With TASK, we obtain for tetragonal YMn2C2 in I4/mmm (FM state) a calculated bandgap energy of 0.00 eV.